GaBP2 (P3m1), at 6 GPa
functional: PBEsol
volume: 14.8 Å³/atom

AlB2-type ZrB₂ (#191)
functional: RPBE
density of states within about 0.2 eV of the Fermi level: 0.103 states/eV per atom

MoNb (#221)
functional: AM05
remark: without LO-TO splitting
highest zone-center phonon frequency: 260 cm-1

rock-salt PbSe, ε_biax = +2.25% in the (001) plane, all other strains zero
functional: r2SCAN
hole mass (harmonic mean over directions): 0.150 m_e
energy relative to the unstrained cell: 11.63 meV/atom
mean in-plane stress, positive in tension: 2.748 GPa
expt.: unstrained PbSe (halite, Fm-3m): hole mass 0.34 m_e

delafossite AlCuO₂ (#166), under biaxial strain of -0.5% in the (0001) plane
functional: PBEsol+D3
energy relative to the unstrained cell: 0.554 meV/atom
mean in-plane stress, positive in tension: -1.917 GPa

Al4As3P (P-43m)
functional: LDA
volume: 21.8 Å³/atom

zinc-blende BP, under biaxial strain of -1.2% in the (001) plane
functional: r2SCAN
mean electron effective mass: 0.30 m_e
expt.: unstrained BP (zincblende, F-43m): electron mass 0.67 m_e (300 K)

TiSi₂ (#139)
functional: LDA
density of states within about 0.2 eV of the Fermi level: 0.770 states/eV per atom
mean Fermi velocity: 4.283 10⁵ m/s
energy relative to the Fddd structure: 207.4 meV/atom